Calculated properties

formula	case	theory	⟨d(N–Ga)⟩ (defect N, 3 neighbors, 64-site cell, 1 k-point) [Å]	total spin moment m_spin [μB]
GaAs	Ga-on-As antisite adjacent to a N substitutional on As (Ga_As–N_As), charge -2, Cs symmetry	r2SCAN	2.062	0